1. the reaction CoH(PF3)4* → CoH(PF3)3* + PF3* on Co/Si-terminated CoSi(100) precovered with 2.6 PF3 per nm², 1.56 nm² cell: harmonic transition-state theory on rev-vdW-DF2 (remark: this method missed its lab check on clean surfaces' barriers; an earlier saddle may be higher; may be too fast, as any rise to the separated fragments isn't counted) log10 kf(200 °C) in s⁻¹ 12.1, log10 kf(300 °C) in s⁻¹ 12.2, log10 kf(400 °C) in s⁻¹ 12.3
2. reaction SiCl4* → SiCl3* + Cl* on Ni-terminated δ-Ni2Si(100) (axes b < a < c) precovered with 2.9 PF3 per nm², cell cross-section 1.05 nm^2: harmonic transition-state theory on rev-vdW-DF2 (remark: this method missed its lab check on clean surfaces' barriers; the layer rearranges into a higher form than its reference, and a lower one may exist; the saddle is mainly another motion than the bond's breaking) log10 kf(200 °C) in s⁻¹ 7.1, log10 kf(300 °C) in s⁻¹ 8.0, log10 kf(400 °C) in s⁻¹ 8.6, base-10 logarithm of the per-site reverse rate constant in s⁻¹ at 300 °C and unit coverages -2.3
3. the reaction CH3CH(CH3)NCHCH* → CH3CH(CH3)N* + C2H2* on Al-terminated Ni2Al3(10-11): harmonic transition-state theory on RPBE//rev-vdW-DF2 log10 kf(200 °C) in s⁻¹ -2.8, log10 kf(300 °C) in s⁻¹ 0.0, log10 kf(400 °C) in s⁻¹ 1.9, base-10 logarithm of the per-site reverse rate constant in s⁻¹ at 300 °C and unit coverages -2.6
4. decomposition of surface-bound CH3F to surface-bound CH3 and fluorine adatom on Pt(111): harmonic transition-state theory on RPBE//rev-vdW-DF2 (remark: the reactant is unbound in this method, so this means little) log10 kf(200 °C) in s⁻¹ -9.0, log10 kf(300 °C) in s⁻¹ -5.3, log10 kf(400 °C) in s⁻¹ -2.7